Computed values

Formula; Symmetry; Case; Method; Result
InAsS4; I-4; on the lattice of InPS4; r2SCAN; "average nearest-neighbor distance 2.221 angstrom; average nearest-neighbor distance at the 4-coordinate As site 2.169 angstrom"
MgCdTe2; P-4m2; +2.4% biaxial (001) strain at constant perpendicular cell length; r2SCAN; "average nearest-neighbor distance 2.853 angstrom; minimum first-shell coordination distance d_min of Cd 2.886 angstrom; maximum distance from Cd to its first-shell neighbors 2.886 angstrom"
WSTe; P-3m1; lattice fixed to that of HfSTe; r2SCAN+rVV10; "average nearest-neighbor distance 2.649 angstrom; average nearest-neighbor distance at the 6-coordinate W site 2.649 angstrom"
CsLiSe; P-6m2; lattice fixed to that of CsLiS; r2SCAN; "average nearest-neighbor distance 2.841 angstrom; average nearest-neighbor distance at the 3-coordinate Se site 2.456 angstrom"
RbBrF6; R-3m; +3% biaxial strain in the (10-10) plane, other dimensions held; HSE06; "average nearest-neighbor distance 2.011 angstrom; minimum first-shell coordination distance d_min of F 1.861 angstrom; maximum distance from F to its first-shell neighbors 1.864 angstrom"
Hg4ZnSe2Te3; Imm2; +1.5% shear strain between [001] and [010]; r2SCAN; "average nearest-neighbor distance 2.708 angstrom; minimum first-shell coordination distance d_min of Te 2.655 angstrom; maximum distance from Te to its first-shell neighbors 2.829 angstrom"
Zn5Ge; C2/m; lattice fixed to that of Pd5Ge; PBEsol; "average nearest-neighbor distance 2.614 angstrom; mean distance between the Zn site and its first-shell neighbors 2.793 angstrom"
Ge5C; P21; uniaxial ε_[010] = +4.5%, ε_⊥ = 0; r2SCAN; "average nearest-neighbor distance 2.195 angstrom; minimum first-shell coordination distance d_min of C 2.024 angstrom; maximum distance from C to its first-shell neighbors 2.167 angstrom"
GaBiS2; P2/c; lattice fixed to that of AlBiS2; PBEsol; "average nearest-neighbor distance 2.497 angstrom; average nearest-neighbor distance at the 6-coordinate Ga site 2.421 angstrom"
Sr2Zn2O2SeTe; P3m1; lattice fixed to that of Ba2Zn2O2SeTe; r2SCAN; "average nearest-neighbor distance 2.249 angstrom; average nearest-neighbor distance at the 3-coordinate Sr site 2.525 angstrom"
Mn3FeAl4; P4/mmm; +3% biaxial (110) strain at constant perpendicular cell length; PBEsol; "average nearest-neighbor distance 2.523 angstrom; minimum first-shell coordination distance d_min of Mn 2.575 angstrom"
AgZn3InSe5; P1; lattice fixed to that of AgZn3InS5; PBEsol; "average nearest-neighbor distance 2.354 angstrom; average nearest-neighbor distance at the 4-coordinate Se site 2.403 angstrom"
GaAl3As4; P-43m; +3% biaxial (001) strain at constant perpendicular cell length; r2SCAN; "average nearest-neighbor distance 2.505 angstrom; minimum first-shell coordination distance d_min of Ga 2.513 angstrom; maximum distance from Ga to its first-shell neighbors 2.513 angstrom"
NaMnCl3; R-3; +3% biaxial strain in the (11-20) plane, other dimensions held; HSE06; "average nearest-neighbor distance 2.607 angstrom; minimum first-shell coordination distance d_min of Cl 2.544 angstrom; maximum distance from Cl to its first-shell neighbors 3.055 angstrom"
NbNi2Si3; P-4m2; on the lattice of VNi2Si3; r2SCAN; "average nearest-neighbor distance 2.326 angstrom; average nearest-neighbor distance at the 4-coordinate Nb site 2.404 angstrom"
ZrPtAg2; Cmcm; on the lattice of ZrPtPd2; PBEsol; "average nearest-neighbor distance 2.710 angstrom; average nearest-neighbor distance at the 12-coordinate Ag site 2.818 angstrom"
GaAlBP3; Imm2; lattice fixed to that of GaAlBAs3; r2SCAN; "average nearest-neighbor distance 2.302 angstrom; average nearest-neighbor distance at the 4-coordinate P site 2.340 angstrom"
CuAl; Pmmm; lattice fixed to that of PtAl; PBEsol; "average nearest-neighbor distance 2.650 angstrom; average nearest-neighbor distance at the 8-coordinate Cu site 2.650 angstrom"
TaNb3V4Al4; Pmm2; +1% biaxial strain in the (001) plane, other dimensions held; r2SCAN; "average nearest-neighbor distance 2.670 angstrom; minimum first-shell coordination distance d_min of Al 2.569 angstrom; maximum distance from Al to its first-shell neighbors 3.049 angstrom"
SrCd2Sn2; I4/mmm; lattice fixed to that of SrCd2Ge2; PBEsol; "average nearest-neighbor distance 2.840 angstrom; average nearest-neighbor distance at the 5-coordinate Sn site 2.724 angstrom"
CaBi2O6; P-31m; +1% biaxial (0001) strain at constant perpendicular cell length; HSE06; "average nearest-neighbor distance 2.142 angstrom; minimum first-shell coordination distance d_min of Ca 2.452 angstrom; maximum distance from Ca to its first-shell neighbors 2.452 angstrom"
K3NaSe4O10; Pm; lattice fixed to that of K3NaS4O10; r2SCAN; "average nearest-neighbor distance 1.856 angstrom; mean distance between the Se site and its first-shell neighbors 1.651 angstrom"
CdZn3Se3Te; Cm; +3% uniaxial strain along [001], other dimensions held; HSE06; "average nearest-neighbor distance 2.556 angstrom; minimum first-shell coordination distance d_min of Te 2.635 angstrom; maximum distance from Te to its first-shell neighbors 2.764 angstrom"
Hf2ZrSnSe8; P3m1; +1.2% shear strain between [11-20] and [0001]; r2SCAN+D3(BJ); "average nearest-neighbor distance 2.682 angstrom; minimum first-shell coordination distance d_min of Sn 2.696 angstrom; maximum distance from Sn to its first-shell neighbors 2.701 angstrom"